Formula & System & Method & Remark & E$_{ads}$ (negative if bound) [eV] & Energy of formation from Al(s), CH$_{4}$(g), H$_{2}$O(g), NH$_{3}$(g) and H$_{2}$(g) [eV] \\
\hline
Al(CH3CH(CH2)CH3)2(dmap) adsorbed on Al/Cu-terminated θ-CuAl2(101) & dmap: 1-dimethylamino-2-propoxide & r²SCAN+rVV10//rev-vdW-DF2 & the same calculation in rev-vdW-DF2 missed its lab check & -1.90 & 7.30 \\